DFT results

Compound  Space group  System  Method  Strain normal to the (001) plane [%]
Hf2GeSiO8  I-4  +0.8% biaxial strain in the (001) plane  PBEsol  -0.657
TiNbRu4Al2  P4/mmm  +1% biaxial strain in the (001) plane  r2SCAN  -0.767
Na4SSe  P4/mmm, no. 123  (001) in-plane biaxial strain of -2%  PBEsol  1.295
AlCuSe4Si  I-4, no. 82  (001) in-plane biaxial strain of -1.5%  PBE  1.342
Au2CuIn  P4/mmm  +1% biaxial strain in the (001) plane  PBE  -1.627
Cu4NiZn5  P4/mmm, no. 123  (001) in-plane biaxial strain of -0.8%  PBE  1.521
NbO2  I41/a  -1.5% biaxial strain in the (001) plane  PBEsol  1.290
AgH8Li3N4  I-4, no. 82  (001) in-plane biaxial strain of -1.5%  PBEsol  0.880
NaSb  P4/mmm, no. 123  (001) in-plane biaxial strain of +2%  PBEsol  -0.719
CoFe3  P4/mmm, no. 123  (001) in-plane biaxial strain of +0.75%  PBEsol  -0.857
Au3Li  I4/mmm, no. 139  (001) in-plane biaxial strain of +0.75%  PBE  -0.914
GeO6Si2  C2, no. 5  (001) in-plane biaxial strain of +1%  PBEsol  -0.380
anatase-type ZrO2  I41/amd  +2% biaxial strain in the (001) plane  PBEsol  -2.445
Mg4Ir10CoNiB4  P4/m  -3.6% biaxial strain in the (001) plane  PBEsol  2.877
HfO4Zr  P-4m2, no. 115  (001) in-plane biaxial strain of +1.5%  PBEsol  -0.580
La2MgNi2  P4/mbm, no. 127  (001) in-plane biaxial strain of +2%  PBEsol  -2.309
B2Fe5P  I4/mcm, no. 140  (001) in-plane biaxial strain of +4.5%  PBEsol  -5.007
CuO4Sn3  P4mm, no. 99  (001) in-plane biaxial strain of +1.6%  r2SCAN+D3(BJ)  -1.654
GeSi  I-4m2, no. 119  (001) in-plane biaxial strain of -0.8%  PBEsol  0.623
NbO6RuSr2  P4/mmm, no. 123  (001) in-plane biaxial strain of -1.5%  PBE  0.728
AsBaCaLuO6  P4_2/mmc, no. 131  (001) in-plane biaxial strain of +1%  PBE  -0.557
CoSi2TaZr  I-4m2, no. 119  (001) in-plane biaxial strain of -1%  PBE  0.869
SbTe4  P4/mcc  +0.8% biaxial strain in the (001) plane  PBEsol  -0.768
CrO6Os  P4/mbm, no. 127  (001) in-plane biaxial strain of -1%  r2SCAN  0.096